HSE06 predicts that Ga_As–V_As in zinc-blende AsGa [F-43m, #216] (charge 0, spin 1/2, about C1 symmetry, nucleus: As with 4 Ga at 2.45 to 2.47 Å, 4.21 Å from the atom with the most spin) (remark: the sign means little, as η is near 1) has a ⁷⁵As nuclear quadrupole coupling constant of 14.5 MHz and an electric field gradient asymmetry parameter of 0.92.